DFT results

According to r2SCAN, the Al_Si–C_Ni pair with C off-center in NiSi (Pnma) (MnP-type, 96-site supercell, r = 2.02 Å (lattice-site spacing 2.26 Å), sharing 1 host neighbour(s), C environment 3 Si, 1 Ni) has a d_min(C-Si) of 1.88 Å and an off-center displacement of C of 0.91 Å.

According to r2SCAN, interstitial C in RhSi (Pnma) (another low site, C next to 1 Si and 3 Rh, 1.50 Å from the nearest ideal Si site) has a d_min(C-Si) of 1.83 Å and a d_min(C-Rh) of 1.94 Å.